a free-standing (111) film of 5 cation layers cut from polar orthorhombic (Pca21) HfO2, polar axis c, with 1 NH3 taken up on each face per 45 Å² cell by r2SCAN+rVV10 (remark: not checked against measurements; sensitive to the arrangement of H) -> vacuum-level shift on going from the negatively to the positively polarised face -1.98 eV, Δ(E_vac − E_VBM) relative to the bare film (bulk VBM, mean of the two faces) -1.33 eV
freestanding Hf0.5Zr0.5O2 membrane with (001) faces and 6 cation layers, derived from the polar oIII polymorph (Pca2_1), polar axis c, Hf and Zr in alternate planes, with 1 NH3 taken up on each face per 26 Å² cell, faces named by its polarization as cut by HSE06 on r2SCAN+rVV10 geometries (remark: not checked against measurements; the film left that phase as it relaxed, and what it became depends on the search; sensitive to the arrangement of H) -> vacuum-level shift on going from the negatively to the positively polarised face 0.01 eV
a free-standing (011) film of 8 cation layers cut from polar orthorhombic (Pca21) ZrO2, polar axis c, with 1 × (O replaced by N on the positive face and H⁺ added on the negative face) per 38 Å² cell by HSE06 on r2SCAN+rVV10 geometries (remark: not checked against measurements; sensitive to the arrangement of H) -> vacuum-level shift on going from the negatively to the positively polarised face 0.27 eV